HfZr$_2$N$_3$ (P$\bar{3}$m1), O$_{N}$ defect (next to 6 Zr), 16.7% O by GGA-PBEsol → density of states within about 0.4 eV of the Fermi level 0.337 states/eV per atom